crystal	space group	case	functional	remark	ionization potential [eV]
LaCuO3	P21/c	(100) surface, 12.8 Å film	DFT (PBEsol)	-	4.35
rock-salt SrS	Fm-3m	(001) surface, 12.0 Å film	DFT (PBEsol)	-	4.57
CdPb2I6	P-31m	2D slab, thickness 1 layer	HSE12	-	7.01
ReTl2Cl6	Fm-3m	(111) slab, film 11.2 angstroms in thickness	HISS	not the ground state	7.45
BaLi2SiTe4	I-42m	(100) slab, film 7.5 angstroms in thickness	HSEsol	-	6.15
Al5P3AsSb	R3m	(11-20) slab, film 8.0 angstroms in thickness	mTASK	-	5.39
CdI2 (cadmium iodide)	-	2D slab	DFT-LDA	-	6.17
PbZrO3 (lead zirconate)	P21/c	(100) slab, film 13.9 angstroms in thickness	DFT (PBEsol)	-	5.33